Computed values

Crystal  Case  Method  Result
second transition state in the aqueous cleavage of the Si-O bond of Si(OH)2-O in the ring Si(OH)2O(SiH2O)3 (a cluster model of SiO2) by F⁻  3 further explicit waters, etchant at 1 mol/L, associative path; at this point: Si-O breaks  B3LYP-D4/C-PCM  silicon–oxygen separation along the bond to the leaving group 2.333 Å; absolute value of the imaginary frequency 190 1/cm
first intermediate in the aqueous cleavage of the Si-O bond of Si(NH2)2(OH)-OSiH3 (a cluster model of silicon oxynitride) by HF  3 further explicit waters, etchant at 1 mol/L, associative path; at this point: adduct  B3LYP-D4/C-PCM  silicon–oxygen separation along the bond to the leaving group 1.664 Å
the intermediate in the aqueous cleavage of the Si-O bond of Si(OH)3-OSi(OH)3 (a cluster model of SiO2) by acid hydrolysis with H3O⁺  2 further explicit waters, etchant at 1 mol/L, associative path; at this point: adduct  B3LYP-D4/C-PCM  silicon–oxygen separation along the bond to the leaving group 1.821 Å
the second transition state in the aqueous cleavage of the Si-O bond of Si(CH3)2(OH)-OSi(OH)3 (a cluster model of a low-k organosilicate) by water (helped by H3PO4)  3 further explicit waters, etchant at 1 mol/L, associative path; at this point: Si-O breaks and H transfer  B3LYP-D4/C-PCM  silicon–oxygen separation along the bond to the leaving group 2.366 Å; absolute value of the imaginary frequency 81 1/cm
the second intermediate in the aqueous cleavage of the Si-O bond of Si(OSiH3)(OH)2-OSiH3 (a cluster model of SiO2) by HF with acetic acid  3 further explicit waters, etchant at 1 mol/L, its parts already together, associative path; at this point: adduct  B3LYP-D4/C-PCM  silicon–oxygen separation along the bond to the leaving group 1.873 Å; silicon–fluorine distance in the new bond 1.702 Å; angle between the newly formed bond and the leaving-group bond 179 degrees
second intermediate in the aqueous cleavage of the Si-O bond of Si(OH)3-OSi(OH)3 (a cluster model of SiO2) by HF2⁻ with NH4⁺  3 further explicit waters, etchant at 1 mol/L, its parts already together, associative path; at this point: adduct  B3LYP-D4/C-PCM  silicon–oxygen separation along the bond to the leaving group 1.882 Å; silicon–fluorine distance in the new bond 1.698 Å; angle between the newly formed bond and the leaving-group bond 179 degrees
gaseous SiOFBr⁺  doublet, cation of: bromofluorooxosilicon  ωB97X-D3(BJ)  Si–O separation 1.616 Å; Si–F separation 1.536 Å; Si–Br separation 2.074 Å; bond angle ∠(Br–Si–F) 125 degrees; bond angle ∠(Br–Si–O) 120 degrees; bond angle ∠(F–Si–O) 116 degrees
first transition state in the aqueous cleavage of the Si-O bond of Si(OH)3-OAl(OH)3⁻ (a cluster model of a silicate of Al) by H3PO4  3 further explicit waters, etchant at 1 mol/L, associative path; at this point: Si-O forms  B3LYP-D4/C-PCM  silicon–oxygen separation along the bond to the leaving group 1.607 Å; absolute value of the imaginary frequency 125 1/cm; length of the partially formed Si-O bond 2.225 Å; angle between the forming bond and the leaving-group bond 87 degrees